Within detailed balance with unit sticking on rev-vdW-DF2, AlH2(acac) adsorbed on Al/Cu-terminated η2-CuAl(001) (axes b < c < a) (acac: acetylacetonate) (remark: this method missed its lab check on binding energies) is found to have a lg(k_des/s⁻¹) at T = 200 °C of -8.5, a lg(k_des/s⁻¹) at T = 300 °C of -3.5 and a lg(k_des/s⁻¹) at T = 400 °C of -0.1. A tungsten-for-silicon substitution in ZrSi2 (space group Cmcm) (the lowest of the inequivalent sites, rich limits set by the pure elements or spontaneous vacancies, ignoring other compounds) was studied in PBEsol on r2SCAN geometries (remark: not checked against measurements), where its solution energy of W under Zr-rich conditions, relative to bulk W equals 1.43 eV and its solution energy of W under Si-rich conditions, relative to bulk W equals 2.57 eV. F segregant at the Ti-terminated Al(111)/TiN(111) coincidence interface (one solute atom per 0.90 nm², matched at 13:12 surface cells, rotated by 16.1°, TiN strained by -1.7% and -1.7%) was studied in r2SCAN meta-GGA (remark: not checked against measurements; an idealized interface, with no sites tried inside the TiN; the conductor would break within itself first; the fracture surfaces are metastable), where its free-surface segregation energy from its most stable form, off the lattice sites beside an empty Al site, in bulk Al (negative if bound) (solute on the TiN fracture surface) equals -2.91 eV. Within ωB97M-V/C-PCM//B3LYP-D4, the breaking of the silicon-silicon bond in SiH2(SiH3)-SiH3 (a molecular model of silicon) by the OH⁻ ion in water (6 further explicit waters, etchant at 1 mol/L, associative path) (remark: this method missed its lab check) is found to have a Gibbs energy of activation at 25 °C taken as the largest increase from the reactants or any preceding minimum of 57.8 kJ/mol and a log10 of the per-bond transition state theory rate in s⁻¹ at 25 °C in 1 M etchant of 2.7. Within HSE06 hybrid DFT, In_S in free-standing monolayer 1T-SnS2 (remark: the same atoms are lower as another defect; such values missed their lab check) is found to have a (+/0) thermodynamic transition level above the valence band edge of 1.81 eV, a (+/0) thermodynamic transition level below the conduction band edge of 0.71 eV, an absolute (+1/0) transition level (vacuum level = 0) of -5.63 eV, a (0/-) thermodynamic transition level above the valence band edge of 2.18 eV, a (0/-) thermodynamic transition level below the conduction band edge of 0.35 eV and an absolute (0/-1) transition level (vacuum level = 0) of -5.26 eV. Within r2SCAN meta-GGA, the beryllium–boron complex (Be_i–B_Ga) in GaN (charge +2, Cs symmetry, local vibrational mode: the 11th highest of 13, in a phonon gap) (remark: its lab check passed, but had no case like this) is found to have an ω_harm of 391 1/cm and a harmonic local-mode frequency with boron-10 substituted for the defect's boron-11 atom of 397 1/cm. An In atom (bonded to 6 O at 2.10 to 2.38 Å) in amorphous mixed oxide of indium, gallium and zinc in the atomic proportions 1:3:2 (defect-free, quenched sample 8) was studied in LAK on r2SCAN geometries (remark: such values missed their lab check, which had only other elements; a learned potential made the glass), where its C_Q (e²qQ/h) of ¹¹⁵In equals -147 MHz. An O atom (bonded to 3 Ga; 2.68 Å from the defect) at an O vacancy holding one H (charge -1; as H on metal; the missing O was bonded to 3 Ga; nearest metals Ga at 1.6 Å, Ga at 1.7 Å, Ga at 2.2 Å, Ga at 3.2 Å and Ga at 3.3 Å) in amorphous gallium-zinc oxide (5:1 Ga:Zn) was studied in LAK on r2SCAN geometries (remark: such values missed their lab check; a learned potential made the glass; metals trap two of the electrons), where its ¹⁷O NMR quadrupolar coupling parameter C_Q equals 5.75 MHz. An In atom (with a share of the trapped electrons; neighbours O at 2.16, 2.18, 2.27 and 2.38 Å; nearest metal Zn at 2.67 Å; 1.72 Å from the defect) at an O vacancy with one H 2.6 Å away (charge -1; as H on metal; the missing O was bonded to 2 In and 1 Zn; the metals nearest to the vacant site are Zn at 1.7 Å, In at 1.7 Å, In at 1.9 Å, In at 3.2 Å and Zn at 3.7 Å) in amorphous In-Zn oxide (In:Zn = 1:2) was studied in r2SCAN meta-GGA (remark: such values missed their lab check, which had only other elements; a learned potential made the glass; metals trap two of the electrons, and in HSE06 such forms are almost never as stable as charge +1), where its C_Q (e²qQ/h) of ¹¹⁵In equals -211 MHz and its asymmetry η_Q of the quadrupole coupling tensor equals 0.17. Within r2SCAN meta-GGA, a Ga atom (neighbours O at 1.85, 1.87, 2.03 and 2.08 Å; H at 1.80 Å; nearest metal In at 3.20 Å; 1.8 Å from the defect) at an O vacancy holding one H (charge -1; as H on metal; the missing O was bonded to 2 In and 1 Ga; nearest metals Ga at 1.9 Å, In at 2.2 Å, In at 2.3 Å, In at 3.0 Å and In at 3.6 Å) in amorphous indium-gallium oxide (2:1 In:Ga) (remark: not checked against measurements; a learned potential made the glass; it may ionize in a larger cell; metals trap two of the electrons, and in HSE06 such forms are almost never as stable as charge +1; includes a lasting rearrangement of the glass; without the cell's charged background, about 0.2 eV higher per unit of positive charge; with the core hole its sign may differ) is found to have a Ga 1s binding energy shift in the initial-state approximation, relative to the Ga mean in the pristine film of 0.71 eV and a Ga 1s binding energy shift without final-state effects, relative to the same atom in the absence of the defect of 0.58 eV. Within HSE06 on r2SCAN geometries, an O atom (bonded to 2 Ga and 1 Zn; 2.54 Å from the defect) at interstitial H (charge -1; as a hydroxyl; nearest metals Zn at 2.4 Å, Ga at 2.4 Å, Ga at 2.4 Å, Zn at 2.5 Å and Ga at 2.6 Å) in amorphous Ga-Zn oxide (Ga:Zn = 2:1) (remark: such values missed their lab check; a learned potential made the glass; metals trap two of the electrons; includes a lasting rearrangement of the glass) is found to have a ¹⁷O NMR quadrupolar coupling parameter C_Q of 4.16 MHz. Adsorbed atomic Si on the (0001) surface of Ru (space group P63/mmc) (unreconstructed, with the B step (close-packed, with a triangular microfacet), on the vicinal (01-19) surface with terraces 10.5 Å wide on average, between A and B steps in turn, one Si per 8.1 Å of step, with Si in the terrace's middle, in an fcc hollow, bonded to 3 Ru of the terrace) was studied in GGA-PBEsol (remark: not checked against measurements; on a coarse k-mesh; may be a saddle), where its energy relative to the most stable mid-terrace site equals 0.32 eV. isolated Ag_ad on pseudomorphic Ag_2ML/Mo(110) was studied in r2SCAN+rVV10 (remark: this method missed its lab check on metal adatoms; the added element's arrangement is assumed), where its adsorption energy relative to the free atom (negative = bound) equals -2.602 eV. A C atom (bonded to 2 H and 2 C; one of 2 alike) of intact adsorbed BuSH on TiN(100) (clean surface) (coverage 0.86 per nm²) was studied in r2SCAN ΔSCF on r2SCAN+rVV10 geometries (remark: not checked against measurements; the hole is probably overscreened in this small cell), where its core-level C 1s binding-energy shift (relative to C bonded to 2 H and 2 C in gaseous BuSH, the lower in binding energy of 2 such, after adding the adsorbate-free surface's work function) equals -1.40 eV, its initial-state part of the C 1s shift (relative to C bonded to 2 H and 2 C in gaseous BuSH, the lower in binding energy of 2 such, after adding the adsorbate-free surface's work function) equals 0.34 eV and its final-state (screening) part of the C 1s shift (relative to C bonded to 2 H and 2 C in gaseous BuSH, the lower in binding energy of 2 such, after adding the adsorbate-free surface's work function) equals -1.74 eV. Within TASK on r2SCAN+rVV10 geometries, an orthorhombic (Pca2_1) Hf0.5Zr0.5O2(111) ferroelectric capacitor with Ru(0001) electrodes at zero bias (6 cation planes thick, ordered alloy, hcp Ru strained to fit the film, abrupt single-domain model, polarization counted from cubic fluorite, with Sc in place of all the outermost cations and 1/2 O removed for each outermost cation at its top interface, polarized toward the top interface) (remark: not checked against measurements) is found to have a Φ_n(top interface) − Φ_n(stoichiometric top interface) of 0.10 eV. Within HISS, the vacancy–molybdenum complex (v_In–Mo_In) in bixbyite In2O3 (space group Ia-3) (on the In site with 6 O neighbours at a mean 2.18 Å and the In site with 6 O neighbours at a mean 2.19 Å, net spin 1 μB at charge +1 and 0 μB at charge 0) (remark: one charge is never the lowest (negative U); the host also self-traps holes; such values missed their lab check) is found to have a vertical emission energy for radiative hole capture at charge state 0 of 0.32 eV and a vertical valence-band-to-defect transition energy, initial charge +1 of 2.89 eV.